Calculated properties

Compound & Space group & Case & Functional & Result \\
\hline
Al6In2AsPSb6 & Cm & -3% biaxial strain parallel to (001) & HSE06 hybrid DFT & largest Al–ligand distance in the first coordination shell 2.670 Å; ε_⊥ (normal to the (001) plane) 1.661 % \\
GaAlTa16 & C2/m & at 5 gigapascals & r2SCAN meta-GGA & largest Al–ligand distance in the first coordination shell 3.385 Å; ΔV/V_0 -2.414 % \\
Al6N3P2As & Pmm2 & - & r2SCAN meta-GGA & largest Al–ligand distance in the first coordination shell 2.381 Å \\
Al2SiO5 & Pnnm & at 8 GPa & r2SCAN meta-GGA & largest Al–ligand distance in the first coordination shell 2.007 Å; ΔV/V_0 -4.453 % \\
Pt2Al & Pmma & +3% biaxial strain in the (001) plane & r2SCAN meta-GGA & largest Al–ligand distance in the first coordination shell 3.071 Å; ε_⊥ (normal to the (001) plane) -2.212 % \\
Al3Ga2P5 & Cm & uniaxially strained by +0.75% along [100] & r2SCAN meta-GGA & largest Al–ligand distance in the first coordination shell 2.376 Å; average transverse strain -0.149 % \\
Al5CuAg2 & Cmmm & - & r2SCAN meta-GGA & largest Al–ligand distance in the first coordination shell 2.876 Å \\
Al5Cu3Ag2 & Cm & -1.6% biaxial strain parallel to (100) & r2SCAN meta-GGA & largest Al–ligand distance in the first coordination shell 3.254 Å; ε_⊥ (normal to the (100) plane) 1.189 % \\